Simulation summary

r2SCAN run on PtGa, thin film exposing the (001) face, thickness ≈ 8 Å, In substituted for the outermost Pt (remark: doubtful) finished: N(E) within ~0.2 eV of E_F = 0.346 states/eV per atom
PBEsol run on hexagonal trivanadium tetrasulfide (P6_3/m), (0001) surface plane, 6.4 Å thin film finished: N(E) within ~0.2 eV of E_F = 0.764 states/eV per atom